Calculated properties

| Crystal | System | Theory | Remark | Zr 3d binding-energy shift from gaseous ZrF4 (Fermi-level reference for the solid, vacuum-level reference for the gas) [eV] |
|---|---|---|---|---|
| amorphous ZrO2 film with TiN(001) top and bottom electrodes and 5.2 × 10¹⁴ cm⁻² of extra oxygen | Zr atom (bonded to 5 O at 1.94 to 2.32 Å; 3.4 Å into the amorphous ZrO2 from the electrode's outer plane) in a stack | LAK ΔSCF on r²SCAN geometries | atoms' shifts narrowly missed their lab check; one small model of the interface; a final state screened by an electron from the metal, up to 1 eV under the poorly screened one; the oxide's binding energies are probably too high | -9.08 |